Crystal, Case, Theory, Remark, Tensile (+) or compressive (−) surface stress along the cell's 4.99 Å axis [N/m], in-plane surface stress normal to the 4.99 Å lattice vector (positive = tensile) [N/m], Magnitude of the shear component of the surface stress along the 4.99 Å axis [N/m]
"free-standing α-Ga2O3(0001) slab (corundum, R-3c) with 6 cation layers", "Miller indices referred to a 5.0 × 5.0 × 13.4 Å cell, 2 H2O adsorbed per 22 Å² surface cell on each side", r2SCAN+rVV10, not checked against measurements, -1.59, -1.31, 1.41